DFT-LDA gives a thin (100)-oriented layer of CaAl$_{2}$Se$_{4}$ (thickness ≈ 7 Å, indices referred to the ordered cell) an E$_{vac}$ − E$_{VBM}$ of 6.25 eV. HSE06 hybrid DFT predicts that the (11-20) surface of rhombohedral Zn$_{4}$S$_{3}$Te [#160] (thickness t = 5.9 Å) has an E$_{vac}$ − E$_{VBM}$ of 6.18 eV. HSE06 hybrid DFT predicts that the (010) surface of monoclinic Zr$_{2}$NiS$_{4}$ [#8] (thickness t = 7.3 Å) has an E$_{vac}$ − E$_{VBM}$ of 5.31 eV. HISS gives the (010) surface of monoclinic PbSnSSe [#8] (thickness t = 4.2 Å) an E$_{vac}$ − E$_{VBM}$ of 5.83 eV.